DFT results

HSE06 on r2SCAN geometries run on amorphous InGaZnO4 cooled from the melt at 3 K/ps, O atom (bonded to 1 In, 1 Ga and 1 Zn at 1.83 to 2.10 Å), quenched sample no. 8, free of defects (remark: such values missed their lab check; a learned potential made the glass) finished: NQCC C_Q for ¹⁷O = 5.72 MHz